Calculated properties

formula & symmetry & functional & energy of formation [eV/atom] \\
\hline
NaBa2PuO6 & Fm-3m, cubic & r²SCAN+U & -2.77 \\
Cu3RuF8 & P21 & r²SCAN+U & -1.73 \\